First-principles data

1. CaAu<sub>7</sub>Ga<sub>2</sub>Sn<sub>2</sub> (space group Cmmm): DFT-r2SCAN nearest neighbours (Au–Ga) 2.65 Å, nearest neighbours (Au–Sn) 2.77 Å, nearest neighbours (Ca–Au) 3.02 Å
2. Sc2MgHfRh4 (space group R-3m): DFT-r2SCAN nearest neighbours (Hf–Rh) 2.70 Å, nearest neighbours (Sc–Rh) 2.71 Å, nearest neighbours (Mg–Rh) 2.79 Å
3. Ca<sub>2</sub>Ga<sub>3</sub>Al<sub>2</sub> (space group C2/m): DFT-r2SCAN nearest neighbours (Ga–Ga) 2.56 Å, nearest neighbours (Ga–Al) 2.63 Å, nearest neighbours (Ca–Ga) 3.06 Å
4. C22H14N4O4 (space group P-1): r2SCAN+rVV10 nearest neighbours (H–N) 1.01 Å, nearest neighbours (C–H) 1.08 Å, nearest neighbours (C–C) 1.22 Å, nearest neighbours (O–N) 1.24 Å, nearest neighbours (C–N) 1.33 Å
5. CrCo<sub>2</sub>Rh (space group I-4m2): DFT-r2SCAN nearest neighbours (Co–Co) 2.58 Å, nearest neighbours (Cr–Co) 2.58 Å, nearest neighbours (Cr–Rh) 2.58 Å
6. Ca3Pd9GeB2 (space group P-3m1): DFT-r2SCAN nearest neighbours (Pd–B) 2.06 Å, nearest neighbours (Pd–Ge) 2.51 Å, nearest neighbours (Ca–Pd) 2.90 Å
7. PtIn<sub>2</sub>Bi<sub>2</sub>Se<sub>2</sub> (space group C2/m): r2SCAN+rVV10 nearest neighbours (Pt–In) 2.63 Å, nearest neighbours (In–Se) 2.69 Å, nearest neighbours (Pt–Bi) 2.77 Å
8. Am<sub>3</sub>Si<sub>4</sub> (space group Immm): DFT-r2SCAN nearest neighbours (Si–Si) 2.34 Å, nearest neighbours (Am–Si) 3.05 Å